Ag2ScAlO4 [P-6m2] by MACE-MPA-0+D3(BJ) (machine-learned potential) => lowest ω$_{opt}$(Γ) (< 0 if imaginary) 28.18 cm⁻¹
SrTiO$_3$ (strontium titanium trioxide) [P4mm] by PBE => lowest ω$_{opt}$(Γ) (< 0 if imaginary) -65.47 cm⁻¹